Computed values

Calculations on C on Si's site at the C core of the basal 90° Shockley partial in SiC (P63mc) (4H polytype, Burgers vector 1/3⟨1-100⟩, line along ⟨11-20⟩, glide plane (0001), core structure: glide set, with the single-period reconstruction, one defect per 12.3 Å of line) with r²SCAN yield a distance from C to its nearest atom (at the core, charge 0) of 1.58 Å, a Löwdin charge of C (at the core, charge 0) of 0.11 e, a distance of its best site from the core's centre (charge 0) of 2.3 Å and an excess Voronoi volume of its best site in the clean core (charge 0) of -5.9 %.
Calculations on C on As's site at the As core of the 90° Shockley partial in BAs (F-43m) (Burgers vector 1/6⟨112⟩, line along ⟨110⟩, glide plane (111), core structure: glide set, with the double-period reconstruction, one defect per 13.5 Å of line) with r²SCAN yield a distance from C to its nearest atom (in the bulk, charge -1) of 1.72 Å and a Löwdin charge of C (in the bulk, charge -1) of -0.32 e.